DFT results

Interstitial Li complexed with substitutional C on the O site in monoclinic hafnium oxide (space group #14) was studied in HSE06 (remark: the host may rearrange around C_O–Li_i(+7); C_O–Li_i(+7) may not be converged), where its net magnetic moment of the defect with charge +7 equals 0 Bohr magnetons.